Calculated properties

1. aqueous cleavage of the Ge-Ge bond of Ge(OH)2-Ge on an edge of a ten-atom cage cut from germanium and capped with H, as on a (100) face (a cluster model of germanium) by HF2⁻, 3 additional explicit H₂O, etchant at 1 mol L⁻¹, associative reaction path: ωB97M-V/SMD//B3LYP-D4 (remark: this method missed its lab check) ΔE$_{el}$(separated reactants → product complex) -44.1 kJ/mol
2. Ge-O bond breaking by acid hydrolysis (H$_3$O⁺, aqueous) in the Ge(OH)$_3$-OGe(OH)$_3$ cluster model of GeO$_2$, 1 further explicit water, etchant at 1 mol/L, associative path: ωB97M-V/SMD//B3LYP-D4 (remark: this method missed its lab check; with so few waters the separated reactants lie too high, so the etchant seems too reactive) ΔE$_{el}$(separated reactants → product complex) -37.1 kJ/mol